compound & space group & system & functional & remark & result \\
\hline
Ti$_{3}$MoN$_{2}$ & Imm2 & (100)-plane biaxial strain: -3% & r2SCAN meta-GGA & - & maximum distance from Ti to its first-shell neighbors 2.153 Å; out-of-plane strain normal to (100) 3.226 % \\
TiTaAl$_{6}$ & C2/m & (001)-plane biaxial strain: +1% & GGA-PBEsol & - & maximum distance from Ti to its first-shell neighbors 2.897 Å; out-of-plane strain normal to (001) -0.592 % \\
tetragonal BaTiO3 & P4mm & +2% biaxial strain in the (001) plane & GGA-PBEsol & doubtful & maximum distance from Ti to its first-shell neighbors 2.084 Å \\
HfTiO$_{4}$ & P2$_{1}$ & uniaxial strain ∥ [100]: +1% & GGA-PBE & - & maximum distance from Ti to its first-shell neighbors 2.259 Å; strain averaged over the two transverse directions -0.237 % \\
TiO$_{2}$-II & - & uniaxial strain ∥ [001]: +0.8% & GGA-PBE & - & maximum distance from Ti to its first-shell neighbors 2.120 Å; strain averaged over the two transverse directions -0.262 % \\
TiNbN$_{2}$ & C2/m & (001)-plane biaxial strain: -3% & GGA-PBEsol & - & maximum distance from Ti to its first-shell neighbors 2.111 Å; out-of-plane strain normal to (001) 2.687 % \\
TiTa$_{2}$Al$_{9}$ & Fmmm & (001)-plane biaxial strain: +1% & GGA-PBEsol & - & maximum distance from Ti to its first-shell neighbors 2.883 Å; out-of-plane strain normal to (001) -0.249 % \\
Pb3ZrTi2O9 & Pmm2 & - & r2SCAN meta-GGA & - & maximum distance from Ti to its first-shell neighbors 2.025 Å \\
ZrTiO$_{4}$ & Cmmm & uniaxial strain ∥ [010]: +1.5% & GGA-PBEsol & - & maximum distance from Ti to its first-shell neighbors 1.999 Å; strain averaged over the two transverse directions -0.148 % \\
Ca2TiPtO6 & C2/m & +1% biaxial strain in the (010) plane & GGA-PBEsol & - & maximum distance from Ti to its first-shell neighbors 2.013 Å; out-of-plane strain normal to (010) -0.403 % \\
HfTiCSi & Pmn2$_{1}$ & (001)-plane biaxial strain: -2.4% & GGA-PBEsol & - & maximum distance from Ti to its first-shell neighbors 2.598 Å; out-of-plane strain normal to (001) 0.465 % \\
Ba$_{2}$SrTi$_{3}$O$_{9}$ & Cmmm & at a pressure of 4 GPa & r2SCAN meta-GGA & - & maximum distance from Ti to its first-shell neighbors 1.992 Å; relative volume change -2.070 % \\
HfTiN & Cmmm & uniaxial strain ∥ [001]: +3.6% & GGA-PBEsol & - & maximum distance from Ti to its first-shell neighbors 2.122 Å; strain averaged over the two transverse directions -0.763 % \\
TiSi & Cmmm & -1% uniaxial strain along [100] & GGA-PBE & - & maximum distance from Ti to its first-shell neighbors 2.845 Å; strain averaged over the two transverse directions 0.445 % \\
Zr$_{2}$TiVSi$_{4}$ & Pmmm & at a pressure of 5 GPa & GGA-PBE & - & maximum distance from Ti to its first-shell neighbors 2.886 Å; relative volume change -3.644 % \\
HfTi$_{3}$O$_{8}$ & C222 & uniaxial strain ∥ [100]: +0.75% & GGA-PBEsol & - & maximum distance from Ti to its first-shell neighbors 2.046 Å; strain averaged over the two transverse directions -0.318 % \\
HfTiI$_{8}$ & P2 & uniaxial strain ∥ [100]: +0.5% & PBE+D3(BJ) & - & maximum distance from Ti to its first-shell neighbors 2.950 Å; strain averaged over the two transverse directions -0.111 % \\
Ti$_{2}$Cl$_{3}$I$_{3}$ & Amm2 & uniaxial strain ∥ [100]: +0.5% & PBE+D3(BJ) & - & maximum distance from Ti to its first-shell neighbors 3.084 Å; strain averaged over the two transverse directions -0.080 % \\
WTi$_{2}$VS$_{8}$ & Cmm2 & - & r2SCAN meta-GGA & - & maximum distance from Ti to its first-shell neighbors 2.485 Å \\
Na$_{2}$NiTiO$_{4}$ & P2/m & (100)-plane biaxial strain: +1.5% & GGA-PBE & - & maximum distance from Ti to its first-shell neighbors 2.045 Å; out-of-plane strain normal to (100) -1.096 % \\
SrPbTi2O6 & I4mm & -2.25% uniaxial strain along [001] & GGA-PBEsol & doubtful & maximum distance from Ti to its first-shell neighbors 2.059 Å \\
Ti$_{3}$Nb & Imm2 & (100)-plane biaxial strain: -1% & GGA-PBE & - & maximum distance from Ti to its first-shell neighbors 3.018 Å; out-of-plane strain normal to (100) 0.705 % \\
HfZrTi$_{2}$Se$_{8}$ & C222 & (010)-plane biaxial strain: -0.75% & r2SCAN meta-GGA & - & maximum distance from Ti to its first-shell neighbors 2.591 Å; out-of-plane strain normal to (010) 0.720 % \\
BaPbTi$_{2}$O$_{6}$ & Amm2 & (001)-plane biaxial strain: +1.5% & GGA-PBEsol & - & maximum distance from Ti to its first-shell neighbors 2.172 Å; out-of-plane strain normal to (001) -0.862 % \\
ZrTiN$_{2}$ & P2/m & uniaxial strain ∥ [001]: +2.4% & GGA-PBEsol & - & maximum distance from Ti to its first-shell neighbors 2.185 Å; strain averaged over the two transverse directions -0.646 % \\
CrTiCN & Cm & (001)-plane biaxial strain: -2.4% & GGA-PBEsol & - & maximum distance from Ti to its first-shell neighbors 2.088 Å; out-of-plane strain normal to (001) 1.495 % \\
HfTaTi2Si4 & Pmm2 & at 6 GPa & GGA-PBE & - & maximum distance from Ti to its first-shell neighbors 2.868 Å; relative volume change -4.542 % \\
Ti3Co2NiSi3 & Amm2 & +0.75% biaxial strain in the (001) plane & GGA-PBE & - & maximum distance from Ti to its first-shell neighbors 3.144 Å; out-of-plane strain normal to (001) -0.564 % \\
TiVSi$_{2}$ & Cmmm & at a pressure of 12 GPa & GGA-PBE & - & maximum distance from Ti to its first-shell neighbors 2.802 Å; relative volume change -6.939 % \\
Ti2V2Si3Ge & Pmm2 & -3% uniaxial strain along [001] & GGA-PBEsol & - & maximum distance from Ti to its first-shell neighbors 2.895 Å; strain averaged over the two transverse directions 1.188 % \\
Zr$_{3}$TiO$_{8}$ & C222 & (100)-plane biaxial strain: -2.25% & GGA-PBEsol & - & maximum distance from Ti to its first-shell neighbors 2.000 Å; out-of-plane strain normal to (100) 2.801 % \\
ZrTiSn$_{2}$Te$_{8}$ & P2/m & (100)-plane biaxial strain: -0.8% & PBE+D3(BJ) & - & maximum distance from Ti to its first-shell neighbors 2.772 Å; out-of-plane strain normal to (100) 0.573 % \\